DFT results

When monoclinic La₄Ir₂Au₅ (P2/m) is calculated with r2SCAN, the mean Bader basin volume (La) is 21.2 Å³, the mean Bader basin volume (Ir) is 23.7 Å³ and the mean Bader basin volume (Au) is 27.4 Å³.
We ran r2SCAN on cubic Ra₂LuAmO₆ (Fm-3m) and found that its distance to the next valence band of its spin is 0.06 eV.
We ran r2SCAN+U on orthorhombic TlCdCrF₆ (Imma) and found that its electrons per atom (filled shells, Cr 3d) is 3.9, its band centre from the valence band top (filled shells, Cr 3d) is -2.21 eV, its electrons per atom (filled shells, F 2p) is 5.7 and its band centre from the valence band top (filled shells, F 2p) is -3.67 eV.
We ran r2SCAN shifted to the HSE06 gap on FER-type zeolite silica (Immm) and found that its refractive index at long wavelengths is 1.37, its electronic permittivity is 1.88, its refractive index at 589 nm is 1.38, its birefringence at long wavelengths is 0.001, its birefringence at 589 nm is 0.001 and its Abbe number is 86. In the lab, SiO2 (amorphous) shows an electronic permittivity of 2.13 (293 K, square of refractive index). In the lab, SiO2 (phase not stated) shows a refractive index of 1.54 (powder, filler pigment). In the lab, SiO2 (quartz, P3121) shows a size of the birefringence of 0.009 (approximate value).
We ran r2SCAN+rVV10 on orthorhombic CsTbCdSe₃ (Cmcm) and found that its distance to the next valence band is 0.01 eV.
When D023 MnPd3 (I4/mmm) is calculated with r2SCAN, the plasma frequency is 3.73 eV, the rms Fermi velocity is 3.25 ×10⁵ m/s, the resistivity times mean free path is 14.7 ×10⁻¹⁶ Ω m², the lowest plasma frequency is 2.41 eV, the highest plasma frequency is 4.24 eV and the resistivity times mean free path along best axis is 11.8 ×10⁻¹⁶ Ω m².
We ran r2SCAN+rVV10 on tetragonal Ba₅OSe₄ (I4) and found that its energy above hull is 85 meV/atom, its cohesive energy is 4.88 eV/atom and its density is 5.09 g/cm³.
When orthorhombic Ta₅W (Cmmm) is calculated with r2SCAN, the colour CIELAB (L*) is 72, the colour CIELAB (a*) is 2, the colour CIELAB (b*) is -1 and the colour CIELAB (C*) is 2.
When tetragonal Nb₄Ir₅Sb₅ (I-4) is calculated with r2SCAN, the mean Bader basin volume (Nb) is 14.5 Å³, the mean Bader basin volume (Ir) is 24.0 Å³ and the mean Bader basin volume (Sb) is 23.4 Å³.
We ran r2SCAN+rVV10 on monoclinic AgP₃Se₆ (C2) and found that its mean electron effective mass is 0.68 electron masses.
When BaAg6P2 (P4/mmm) is calculated with r2SCAN, the colour CIELAB (L*) is 72, the colour CIELAB (a*) is -2, the colour CIELAB (b*) is 0.00 and the colour CIELAB (C*) is 2.
We ran r2SCAN on trigonal InTiNbO₆ (P-31c) and found that its shear modulus is 85.6 GPa, its Young's modulus is 222 GPa, its Poisson ratio is 0.30, its density is 5.58 g/cm³, its hydrostatic bulk modulus is 176 GPa and its universal anisotropy index is 0.24.
When Cs2CaMgBi2 (P-4m2) is calculated with r2SCAN shifted to the HSE06 gap + spin-orbit coupling, the calculated onset above band gap is 0.30 eV, the onset of direct absorption at 10 per μm is 1.96 eV, the direct absorption at 589 nm is 16 per μm and the efficiency of an ideal solar cell 0.5 μm thick by direct absorption is 20.6 %.
When Sr4AlSi3 (Pmm2) is calculated with r2SCAN, the shear modulus is 31.7 GPa, the Young's modulus is 76.1 GPa, the Poisson ratio is 0.20, the density is 3.29 g/cm³, the hydrostatic bulk modulus is 41.9 GPa and the universal anisotropy index is 0.17.
When orthorhombic CaV₄O₁₀ (Pmm2) is calculated with r2SCAN+U, the electron mass (along a) is 1.8 m_e.
When orthorhombic BaMnSnS₄ (Fdd2) is calculated with r2SCAN+rVV10, the elastic constant (C11) is 65.1 GPa, the elastic constant (C12) is 24.7 GPa, the elastic constant (C13) is 23.2 GPa, the elastic constant (C22) is 48.1 GPa, the elastic constant (C23) is 27.1 GPa and the elastic constant (C33) is 74.6 GPa.